DFT results

ZrCuPb2 in P4/nmm, No. 129, +3.6% (001) biaxial strain, out-of-plane dimension fixed by DFT-PBEsol → mean distance to the nearest neighbour 2.919 Å, shortest distance from Zr to its first shell of neighbours 3.023 Å, longest distance from Zr to its first shell of neighbours 3.362 Å
zirconium carbide (ZrC) in P6_3mc, No. 186, -3% (0001) biaxial strain, out-of-plane dimension fixed by DFT-PBEsol → mean distance to the nearest neighbour 2.131 Å, shortest distance from C to its first shell of neighbours 2.117 Å, longest distance from C to its first shell of neighbours 2.168 Å
MnCuCd2 in P4/mmm, No. 123, +2.4% (001) biaxial strain, out-of-plane dimension fixed by DFT-PBE → mean distance to the nearest neighbour 2.843 Å, shortest distance from Mn to its first shell of neighbours 2.940 Å, longest distance from Mn to its first shell of neighbours 3.170 Å
Mg2SmNd in Fm-3m, on the lattice of Li2SmNd by DFT-PBEsol → mean distance to the nearest neighbour 3.314 Å, mean distance from the Mg site to its 8 nearest neighbours 3.314 Å
CoPtNi2Si4 in Pm, No. 6, +2.4% (001) biaxial strain, out-of-plane dimension fixed by DFT-r2SCAN → mean distance to the nearest neighbour 2.322 Å, shortest distance from Co to its first shell of neighbours 2.311 Å, longest distance from Co to its first shell of neighbours 2.840 Å
GeCdSeTe in P-6m2, No. 187, with the lattice vectors of GeZnSeTe by rev-vdW-DF2 → mean distance to the nearest neighbour 2.719 Å, mean distance from the Cd site to its 3 nearest neighbours 2.768 Å
gallium antimonide (GaSb) in F-43m, No. 216, with the lattice vectors of GaBi by DFT-PBE → mean distance to the nearest neighbour 2.794 Å, mean distance from the Sb site to its 4 nearest neighbours 2.794 Å
Ge2SeTe, sheet, in-plane εxx = εyy = +1.5% by r2SCAN+rVV10 → mean distance to the nearest neighbour 2.613 Å, height between the outermost atoms 8.747 Å, shortest distance from Se to its first shell of neighbours 2.528 Å, longest distance from Se to its first shell of neighbours 2.644 Å
CaCdSn6S8 in P-42m, No. 111, with the lattice vectors of CaCdZn6S8 by DFT-r2SCAN → mean distance to the nearest neighbour 2.383 Å, mean distance from the Sn site to its 4 nearest neighbours 2.413 Å
WMoN2 in P-6m2, No. 187, with the lattice vectors of TaMoN2 by DFT-PBE → mean distance to the nearest neighbour 2.187 Å, mean distance from the W site to its 6 nearest neighbours 2.198 Å
PbCrO3 in Pm-3m, No. 221, with the lattice vectors of PbVO3 by DFT-PBE → mean distance to the nearest neighbour 2.115 Å, mean distance from the Cr site to its 6 nearest neighbours 1.954 Å
WHfS2Te2 in P-6m2, No. 187, +1% (0001) biaxial strain, out-of-plane dimension fixed by rev-vdW-DF2 → mean distance to the nearest neighbour 2.660 Å, shortest distance from Hf to its first shell of neighbours 2.577 Å, longest distance from Hf to its first shell of neighbours 2.577 Å